Simulation summary

[r2SCAN+rVV10] vacuum-separated HfO₂ (100) slab containing 6 cation planes and constructed from the non-centrosymmetric orthorhombic structure (space group Pca2_1), polar axis along c, 2 O replaced by NH on each surface per 25 Å² cell (remark: not checked against measurements): mean Bader charge of the cations in cation layer 1, counted inward from the surface and averaged over the two faces = 2.50 e, mean Bader charge of the cations in cation layer 2, counted inward from the surface and averaged over the two faces = 2.63 e, mean Bader charge of the cations in cation layer 3, counted inward from the surface and averaged over the two faces = 2.66 e
[r2SCAN+rVV10] free-standing (1̄11) slab of monoclinic (P21/c) ZrO₂ with 5 cation layers, double-sided H₂O adsorption, 3 per side per 44 Å² cell (remark: not checked against measurements): mean Bader charge of the cations in cation layer 1, counted inward from the surface and averaged over the two faces = 2.68 e, mean Bader charge of the cations in cation layer 2, counted inward from the surface and averaged over the two faces = 2.68 e, mean Bader charge of the cations in cation layer 3, counted inward from the surface and averaged over the two faces = 2.68 e
[r2SCAN+rVV10] a free-standing (010) film of 6 cation layers cut from monoclinic (P21/c) Hf0.5Zr0.5O2, Hf and Zr in alternate planes, with 1 × (3 O replaced by 2 N) on each face per 27 Å² cell (remark: not checked against measurements): average cation Bader charge in cation layer 1 (counted from the surface with the higher vacuum level) = 2.48 e, average cation Bader charge in cation layer 2 (counted from the surface with the higher vacuum level) = 2.54 e, average cation Bader charge in cation layer 3 (counted from the surface with the higher vacuum level) = 2.66 e, average cation Bader charge in cation layer 4 (counted from the surface with the higher vacuum level) = 2.66 e, average cation Bader charge in cation layer 5 (counted from the surface with the higher vacuum level) = 2.59 e, average cation Bader charge in cation layer 6 (counted from the surface with the higher vacuum level) = 2.38 e